DFT results

Compound, Space group, System, Theory, Remark, Volume [Å³ per atom]
CrAl3, I4/mmm, +2% uniaxial strain along [001], DFT-PBEsol, not the ground state, 14.5